Calculations on Ta migration by the interstitial mechanism in MoSi2 in I4/mmm with optB86b-vdW on r2SCAN geometries (remark: not checked against measurements) yield an Em in the (001) plane of 1.55 eV, an upper bound on the 3D migration barrier of 3.29 eV, an E_int − E_min, with E_int for the true interstitial and E_min for the lowest-energy form, on a host site of 0.29 eV and a diffusion barrier between interstitial sites, excluding paths that rest on a host atom's site of 1.30 eV.
With DFT-r2SCAN, we obtain for diffusion of the Si self-interstitial along the coincidence interface of tetragonal MoSi2(110) with Ru(0001) (matched at 7:19 surface cells, rotated by 4.2°, Ru strained by 1.6% and 1.3%) (remark: this method missed its lab check; an idealized interface; metastable, as the host can rebuild around the defect; the defect probably lies lower away from the interface) a migration energy barrier in the [-111] direction of 1.20 eV, an Em (in-plane, ⊥ [-111]) of 1.20 eV, a migration barrier along the easiest direction, referenced to bulk of 0.78 eV and a migration barrier in the easiest direction minus the bulk's, plus the segregation energy of -2.86 eV.
With RPBE, we obtain for the Ti adatom on Al/Ti-terminated D022 Al3Ti(112) (ideal cut) (remark: the same calculation in r2SCAN missed its lab check on pure metals' adatoms; its lowest form is Ti on Al's site plus Al adatom; uses lower magnetic states in which it wasn't relaxed; this ideal face wouldn't be stable in equilibrium) an energy barrier to migration at right angles to [11-1] of 1.04 eV, a diffusion activation energy normal to [11-1], including the defect formation energy, for the stoichiometric crystal at 300 °C of 2.88 eV and a migration energy perpendicular to [11-1] referenced to the lowest metastable state on the path of 0.48 eV.
Calculations on silicon diffusion by exchange with a vacancy in titanium diboride (TiB2) in P6/mmm (on Ti's site, paired with a vacancy of Ti) with optB86b-vdW on r2SCAN geometries (remark: not checked against measurements; an upper bound; activation energies built on it missed their lab check) yield an Em in the (001) plane of 4.79 eV, an upper bound on the 3D migration barrier of 8.91 eV and a highest transition-state energy among the impurity hops, referenced to the ground-state impurity–vacancy complex of 0.19 eV.